Br6K2RbV in R3 was studied in r2SCAN+U+rVV10, where its electron eff. mass (ab plane) equals 14 mₑ and its c-axis electron effective mass equals 26 mₑ.
Within r2SCAN+rVV10 shifted to the HSE06 gap, NaCaYCl$_6$ in #163 is found to have a static refractive index n(0) of 1.68, an optical permittivity ε$_{opt}$ of 2.83, a n(589 nm) of 1.71, a long-wavelength birefringence of 0.022, a birefringence (λ = 589 nm) of 0.024 and an Abbe coefficient of 43.
KSbF$_4$ in #59 was studied in r2SCAN shifted to the HSE06 gap, where its static refractive index n(0) equals 1.57, its optical permittivity ε$_{opt}$ equals 2.47, its n(589 nm) equals 1.59, its long-wavelength birefringence equals 0.023, its birefringence (λ = 589 nm) equals 0.024 and its Abbe coefficient equals 36.
KYSnBr$_6$ in #163 was studied in r2SCAN+rVV10, where its enthalpy of formation equals -1.7 eV atom⁻¹.
Within DFT (r2SCAN), Mo$_2$Ga in #139 is found to have a density of states at the Fermi energy of 0.84 per eV per atom.
Within r2SCAN+U shifted to the HSE06 gap, MnSnTeO$_6$ in #150 is found to have a computed E$_{onset}$ − E$_g$ of 1.06 eV, a direct-transition absorption onset at α = 10 × 10⁴ cm⁻¹ of 4.33 eV, a 589 nm absorption coefficient due to k-conserving transitions of 0.0068 per μm and a maximum theoretical PV efficiency for a 0.5-micrometer-thick absorber (direct absorption only) of 5.2 %.
Bi$_2$NiRhO$_6$ in #14 was studied in hybrid DFT (HSE06), where its largest absolute integrated magnetization in any Ni atomic sphere equals 1.68 μB and its largest absolute integrated magnetization in any Rh atomic sphere equals 0.41 μB.
tavorite-type Fe(SO$_4$)F in #2 was studied in r2SCAN+U, where its shear modulus equals 34.5 GPa, its Young's modulus (Y) equals 85.7 GPa, its Poisson's ratio (μ) equals 0.24, its ρ equals 3.33 g cm⁻³, its incompressibility K equals 51.6 GPa and its elastic anisotropy (universal index) equals 2.7.
MgAg$_8$Sn$_2$ in #12 was studied in DFT (r2SCAN), where its density of states at the Fermi energy equals 0.26 per eV per atom.
Within hybrid DFT (HSE06), AgCrS$_2$ in #160 is found to have a computed E$_g$ (direct) of 2.57 eV.
TiIr$_4$Zn$_3$ in #139 was studied in DFT (r2SCAN), where its worst-axis resistivity scaling figure of merit ρ$_0$ × λ equals 12.1 ×10⁻¹⁶ Ω m².
Sr$_2$CaSi$_6$ in #191 was studied in DFT (r2SCAN), where its 3p orbital population per Si atom (occupied states) equals 3.3 and its occupied Si 3p band center relative to the Fermi level equals -3.92 eV.
Sr$_2$Ca$_6$IrAu in #225 was studied in DFT (r2SCAN), where its 5d orbital population per Ir atom (occupied states) equals 9.0, its occupied Ir 5d band center relative to the Fermi level equals -2.01 eV, its 5d orbital population per Au atom (occupied states) equals 9.9 and its occupied Au 5d band center relative to the Fermi level equals -4.88 eV.
C$_{11}$H$_{19}$ClNNbOSi in #2 was studied in r2SCAN+rVV10 shifted to the HSE06 gap, where its direct-transition absorption onset at α = 1 × 10⁴ cm⁻¹ equals 4.15 eV, its computed E$_{onset}$ − E$_g$ equals 0.01 eV, its direct-transition absorption onset at α = 10 × 10⁴ cm⁻¹ equals 4.94 eV, its 589 nm absorption coefficient due to k-conserving transitions equals 0.00 per μm and its maximum theoretical PV efficiency for a 0.5-micrometer-thick absorber (direct absorption only) equals 0.0 %.
Within DFT (r2SCAN), ordered CaGe$_{0.5}$Si$_{0.5}$ in #38 is found to have a mean Ca Bader volume of 15.1 Å3, a mean Ge Bader volume of 33.6 Å3 and a mean Si Bader volume of 32.8 Å3.
Within DFT (r2SCAN), Nb$_2$AuAl in #123 is found to have a volume per atom of 17 Å^3/atom.
Within DFT (r2SCAN), KFeAlH6 in P312 is found to have a 3p orbital population per K atom (occupied states) of 6.0, an occupied K 3p band center relative to the valence band maximum of -14.24 eV, a 3d orbital population per Fe atom (occupied states) of 7.2, an occupied Fe 3d band center relative to the valence band maximum of -0.90 eV, a 3p orbital population per Al atom (occupied states) of 1.8 and an occupied Al 3p band center relative to the valence band maximum of -4.54 eV.
Within DFT (r2SCAN), FeCo2 in Cmmm is found to have a volume per atom of 11 Å^3/atom.
Ta$_3$Co$_5$B$_2$ in #127 was studied in DFT (r2SCAN), where its mean Ta Bader volume equals 13.3 Å3, its mean Co Bader volume equals 11.7 Å3 and its mean B Bader volume equals 8.3 Å3.
Ra$_3$CoTa$_2$O$_9$ in #164 was studied in r2SCAN+U, where its splitting between the top valence band and the next same-spin band equals 0.05 eV.
Within hybrid DFT (HSE06), Sc$_2$(TeO$_3$)$_3$ in #14 is found to have a computed electronic band gap of 4.7 eV.
Rb3NaPb2F9 in P-3m1 was studied in DFT (r2SCAN), where its reflectivity for light of wavelength 450 nm equals 5 %, its reflectivity for light of wavelength 550 nm equals 4 %, its reflectivity for light of wavelength 633 nm equals 9 % and its reflectivity for light of wavelength 650 nm equals 9 %.
Within r2SCAN+rVV10, MnSb$_2$Te$_4$ in #12 is found to have an electron mass parallel to the b-axis of 0.34 mₑ, an electron m* at 9° relative to [10−1] of 0.52 mₑ and an electron m* at 18° relative to [101] of 0.85 mₑ.
Ra2HgSb2 in Ibam was studied in r2SCAN+rVV10, where its enthalpy of formation equals -0.9 eV atom⁻¹.
Within hybrid DFT (HSE06), Cd$_2$PbSb$_2$ in #164 is found to have a computed electronic band gap of 0.3 eV.
Within DFT (r2SCAN), LaNiSb in #109 is found to have a density of states at the Fermi energy of 0.55 per eV per atom.
Within r2SCAN+U, Cs$_2$RbCo$_2$F$_7$ in #44 is found to have a d$_{NN}$(Co–F) of 2.02 Å, a d$_{NN}$(Rb–F) of 2.91 Å and a d$_{NN}$(Cs–F) of 2.96 Å.
Within DFT (r2SCAN), BaZr3N4 in P63/mmc is found to have a worst-axis resistivity scaling figure of merit ρ$_0$ × λ of 21.0 ×10⁻¹⁶ Ω m².
Within DFT (r2SCAN), SrLaPd$_4$ in #216 is found to have a mean Sr Bader volume of 17.2 Å3, a mean La Bader volume of 21.7 Å3 and a mean Pd Bader volume of 20.4 Å3.
Rh$_3$Ir in #65 was studied in DFT (r2SCAN), where its DOS at the Fermi level (SOC included) equals 1.16 per eV per atom and its cohesive energy with SOC equals 5.56 eV atom⁻¹.
RaPbSi$_2$O$_6$ in #63 was studied in r2SCAN shifted to the HSE06 gap, where its direct-transition absorption onset at α = 1 × 10⁴ cm⁻¹ equals 5.80 eV, its computed E$_{onset}$ − E$_g$ equals 0.73 eV, its direct-transition absorption onset at α = 10 × 10⁴ cm⁻¹ equals 5.92 eV, its 589 nm absorption coefficient due to k-conserving transitions equals 0.00 per μm and its maximum theoretical PV efficiency for a 0.5-micrometer-thick absorber (direct absorption only) equals 0.0 %.
Within DFT (r2SCAN), LaYPd$_4$Ga$_2$ in #187 is found to have a real relative permittivity (n² − k²) at 633 nm of -5.9 and an ε″(633 nm) of 7.6.